Simulation summary

| formula | space group | case | method | remark | result |
|---|---|---|---|---|---|
| Sn5Ge11 | P1 | - | r2SCAN | - | density of states N(E) averaged over approximately E_F ± 0.4 eV 0.069 states/eV per atom |
| Ba2Nb5O9 | P4/mmm | Au substituting for Nb (5-fold site), 1 in 10 | LDA | doubtful: it includes the strain energy of another functional's geometry | energy of substitution 4.91 eV |